DFT results

Compound  Case  Theory  Remark  Segregation energy of Ga from the film's middle, negative if favorable [eV per Ga]
a free-standing (0001) film of 7 cation layers cut from wurtzite (P63mc) ZnO  2×2 cell, with 2 × (OH⁻ added on the positive face and H⁺ added on the negative face), doped with 1 Ga for Zn and 1 N for O per 36 Å² cell, dopants in the outermost cation layer at the polarization's negative face  one-shot HSE06 on r2SCAN+rVV10 orbitals and geometries  the same calculation in r2SCAN+rVV10 missed its lab check  -1.303